Calculated properties

DFT (r2SCAN) predicts that monoclinic LiSn in P2/m, No. 10 has a ΔHf of -0.33 eV per atom. Experimentally, LiSn (ζ) has a formation enthalpy of -70.2 kJ/mol.

OFR2 predicts that Sc4As3Se in Cmmm has an average volume per atom of 20.0 Å³ per atom.

PET-OMat-S (machine-learned potential) predicts that BaAgAu2Ga in I-4m2 has a ΔHf of -0.48 eV per atom.

M06-SX gives MgYPdRh in F-43m (on the lattice of MgYPdAu) a mean Fermi speed of 6.966 10⁵ m/s.